Task: estimate the r2SCAN result for SnGe (space group P3m1).
Answer: density of states within about 0.4 eV of the Fermi level 0.116 states/eV per atom